Computed values

We ran r²SCAN+rVV10 on aniline adsorbed on amorphous SiO2 with 4.1 F per nm² (intact molecule, surface coverage 0.69 nm^-2) (remark: not checked against measurements; one small patch, and a learned potential made the glass; the surface is metastable, as it has a lower form) and found that its E_slab+ads − E_slab − E_ads,free is -0.70 eV.
We ran r²SCAN+rVV10 on the 10-cation-layer rutile (P42/mnm) TiO2(001) slab in vacuum (pristine surface) (remark: not checked against measurements) and found that its interlayer spacing between cation layers 1 and 2 (numbered from the surface, averaged over both faces) is 0.815 Å, its interlayer spacing between cation layers 2 and 3 (numbered from the surface, averaged over both faces) is 2.057 Å, its interlayer spacing between cation layers 3 and 4 (numbered from the surface, averaged over both faces) is 1.055 Å, its interlayer spacing between cation layers 4 and 5 (numbered from the surface, averaged over both faces) is 1.881 Å and its interlayer spacing between cation layers 5 and 6 (numbered from the surface, averaged over both faces) is 1.116 Å.
We ran r²SCAN + transition-state theory with r²SCAN vibrations on the Au vacancy on the Al/Au-terminated (10-1) surface of P21/m AuAl (ideally cut slab, termination of lowest surface energy, bulk cell with β = 92°) (remark: this method missed its lab check on pure metals' adatoms; a lower path may exist; this ideal face wouldn't be stable in equilibrium) and found that its log10 D of the defect itself, not weighted by its concentration, in cm²/s at 300 °C along [010] is -6.7, its log10 of the surface diffusion coefficient for mass transport times layer thickness, δD_s in cm³/s, at 100 °C along [010] for the stoichiometric crystal is -24.8, its log10 of the surface diffusion coefficient for mass transport times layer thickness, δD_s in cm³/s, at 300 °C along [010] for the stoichiometric crystal is -19.8 and its log10 of the surface diffusion coefficient for mass transport times layer thickness, δD_s in cm³/s, at 400 °C along [010] for the stoichiometric crystal is -18.5.
When As incorporated on the N sublattice complexed with H in an interstitial position in wurtzite GaN (energetically preferred configuration in each charge state) is calculated with DD-r²SCAN (remark: not checked against measurements), the minimum principal component of the elastic dipole tensor, charge state +1, Fermi level at the valence band maximum (positive for expansion) is 21.0 eV, the intermediate principal value of the force dipole tensor (elastic dipole, positive for dilation of the crystal) in the +1 charge state, E_F at the valence band top is 29.9 eV and the largest principal elastic dipole component, q = +1, Fermi level referenced to and set at the VBM (positive sign for lattice dilation) is 34.6 eV.
When H in an interstitial position in cubic InP (F-43m) (charge +1, atom: P with 1 H at 1.42 Å and 3 In at 2.58 Å, 1.4 Å from the defect) is calculated with r2SCAN, the P Bader charge q (ground state) is -0.10 e and the P Bader charge variation ΔQ with respect to the perfect lattice is 0.72 e.
We ran binary-encounter-Bethe (BEB) theory on Hartree-Fock orbitals with an ωB97M-V threshold on gaseous ZnMe(Me-amd) (name: (N,N'-dimethylacetamidinato)(methyl)zinc) (remark: not checked against measurements) and found that its maximum total ionisation cross section by electron impact is 19.8 Å² and its electron ionization (EI) cross-section peak energy is 79 eV.
When the reaction Cu(hfac)(vtms)* → Cu(CF3C(O)CC(CF3)O)(vtms)* + H* on Al-terminated θ-CuAl2(001) precovered with 5.5 CH3 per nm² (1.83 nm² cell, hfac: hexafluoroacetylacetonate, vtms: vinyltrimethylsilane, SiC5H12) is calculated with harmonic transition-state theory on r²SCAN+rVV10//rev-vdW-DF2 (remark: the same calculation in rev-vdW-DF2 missed its lab check on clean surfaces' barriers; the surface itself rearranges; the layer rearranges into a higher form than its reference, and a lower one may exist; may be too fast, as any rise to the separated fragments isn't counted), the log10 of the reactive sticking probability at 300 °C, assuming no blocking by the layer is -0.7.
When the reaction SiMe3(NMe2) → SiMe3* + NMe2* (dissociative adsorption) on uncovered Au(111) surface (1.16 nm² surface cell) is calculated with r²SCAN+rVV10, the ZPE contribution to the surface reaction barrier E_a, referenced to the adsorbed reactant is -0.04 eV, the ΔZPE of the transition state relative to the separated reactants is -0.05 eV and the ZPE shift of the initial-state adsorption energy (before reaction) is -0.01 eV.
We ran ωB97M-V//ωB97X-D3(BJ) on the gas-phase ion-pair formation e⁻ + IrHF3 → IrF3⁺ + H⁻ + e⁻ (remark: not checked against measurements; includes a large, rough spin-orbit shift; a ground state's spin is unsure) and found that its thermodynamic threshold energy at 0 K is 12.53 eV.
We ran PBEsol on rescaled r²SCAN geometries on an isolated 0.61 nm thick (110) slab of cubic NiAl (Pm-3m) (3 atomic planes, ordered array of 8.6 F adatoms per nm² on the upper surface, at 300 K, current flow in the [001] direction) (remark: not checked against measurements) and found that its Sharvin conductance per unit width is 6.72 G₀/nm, its G_ballistic/A is 0.857 ×10¹⁵ S/m², its ballistic conductance per area normalized to the bulk value is 0.862, its ratio of electrical conductivity to that of the bulk for a common constant relaxation time is 0.498 and its ballistic conductance relative to the clean film along the same crystal direction is 0.715.
We ran HSE06 on Se incorporated on the C sublattice in zinc-blende SiC and found that its shortest Se–Si separation, defect charge +2 is 2.24 Å, its off-center distance of the Se dopant, charge state +2 is 0.00 Å, its shortest Se–Si separation, defect charge +1 is 2.25 Å, its off-center distance of the Se dopant, charge state +1 is 0.01 Å, its shortest Se–Si separation, defect charge 0 is 2.26 Å and its off-center distance of the Se dopant, charge state 0 is 0.02 Å.
When H2S on the bare iridium (111) surface (intact molecule, surface coverage 0.98 nm^-2) is calculated with r²SCAN+rVV10 (remark: at best metastable, as a reacted form is lower in r2SCAN+rVV10), the E_def,surf is 0.10 eV, the deformation energy of the adsorbate is 0.01 eV, the adsorbate-surface interaction energy relative to the deformed fragments is -1.33 eV, the nonlocal correlation contribution to the adsorption energy (dispersion) is -0.25 eV, the ΔZPE_ads is 0.09 eV and the highest-frequency harmonic mode of the adsorbate is 2554 cm⁻¹.
When the elementary step cyclo[C(CH2)CHCHCHCH]* → cyclo[C(CH)CHCHCHCH]* + H* on the Rh(111) surface is calculated with optB88-vdW//rev-vdW-DF2 (remark: the same calculation in rev-vdW-DF2 missed its lab check), the forward barrier E_a,fwd, referenced to the adsorbed reactant is 1.08 eV and the TS energy vs. gas-phase reactant is -2.45 eV.
We ran r²SCAN+rVV10 on initially bare Al(111), after adsorbing 4.8 S per nm² (0.83 nm² cell) (remark: this method missed its lab check on level shifts) and found that its work function is 4.73 eV and its work function change relative to the unmodified surface is 0.54 eV.
We ran r²SCAN+rVV10 on a (110) superlattice of perovskite SrTiO3 and SrHfO3 (1 and 1 cation planes in turn, stress-free, space group P21) (remark: not checked against measurements) and found that its CN_eff(Hf) is 6, its maximum hafnium offset with respect to its site in the ideal structure is 0.03 Å, its average length of the bonds to titanium is 1.936 Å, its minimum bond length around Ti is 1.822 Å, its CN_eff(Ti) is 5.3 and its maximum titanium offset with respect to its site in the ideal structure is 0.18 Å.
When a Ga atom (neighbours O at 1.85, 1.91, 1.92 and 2.03 Å; H at 1.87 Å; nearest metal Ga at 2.86 Å; 1.87 Å from the defect) at an O vacancy holding two H (charge +1; as H2; the missing O was bonded to 1 In and 2 Ga; nearest metals Ga at 2.1 Å, In at 2.5 Å, Ga at 2.6 Å, Ga at 2.9 Å and Ga at 3.4 Å) in amorphous In-Ga-Zn oxide (In:Ga:Zn = 1:4:1) is calculated with HSE06 on r²SCAN geometries (remark: not checked against measurements; a learned potential made the glass; this method's Ga and In couplings were 30 to 70% too small in two measured radicals; the isotropic part lacks core polarization; this form is never the stable one in HSE06), the isotropic average Tr(A)/3 of the ⁶⁹Ga hyperfine tensor is 573 MHz, the smallest-magnitude principal value of the ⁶⁹Ga hyperfine tensor is 531 MHz, the intermediate-magnitude ⁶⁹Ga A-tensor principal component is 535 MHz and the principal ⁶⁹Ga HFCC (largest in magnitude) is 654 MHz.